DFT results

At the PBEsol on HSE06 geometries level, the N interstitial in 4H-silicon carbide [P6₃mc, hexagonal] (4H polytype, charge 0, spin 1/2, about Cs symmetry, nucleus: C with 4 Si at 1.84 to 1.89 Å, 3.83 Å from the atom with the most spin) shows an isotropic ¹³C hyperfine coupling constant of 14.8 MHz, a ¹³C anisotropic hyperfine parameter b (A∥ = a + 2b) of 1.98 MHz and an integrated spin magnetization in the atom's Voronoi volume of 0.019 electrons.
According to DFT-HSE06, Cu on a lattice site in carbon (C) [Fd-3m, cubic] (charge +1, spin 1, about C3v symmetry, nucleus: C with 4 C at 1.52 to 1.55 Å, 3.92 Å from the atom with the most spin, mean of 6 alike) has an isotropic ¹³C hyperfine coupling constant of 12.9 MHz, a ¹³C anisotropic hyperfine parameter b (A∥ = a + 2b) of 2.47 MHz, an integrated spin magnetization in the atom's Voronoi volume of 0.035 electrons, a Ns↑ − Ns↓ in the atom's PAW sphere of 0.004 electrons and a p-projected spin magnetization within the atom's PAW sphere of 0.023 electrons.